DFT results

When In2GaAlN4 (Cm) is calculated with BLYP, the electron band mass is 0.12 m_0.
When trigonal Cd₃HgS₄ (P3m1) (uniaxially strained by -1% along [11-20]) is calculated with r2SCAN, the electron band mass is 0.11 m_0.